Formula & Space group & System & Method & Result \\
\hline
Li2CaI4 & C2/m & (110) surface, 4.3 Å film & hybrid DFT (HSE06) & calculated band gap 4.72 eV \\
orthorhombic InNa$_{5}$O$_{4}$ & #59 & (001)-oriented surface, 10.9 Å film & DFT (PBEsol) & EA 3.18 eV \\